Calculated properties

- ordered InSe0.5S0.5 [R3m], sheet, 2 layers: rVV10 ionization energy 5.82 eV
- LaYO3 [P3m1], (11-20) surface, 7.6 Å film: DFT-PBEsol ionization energy 4.25 eV
- WSeTe [P63mc], sheet, 1 layer: PBE+rVV10L (remark: doubtful) ionization energy 5.31 eV
- GeSiO4 [Cmmm], (010) surface, 12.3 Å film: PBE+D3 ionization energy 7.74 eV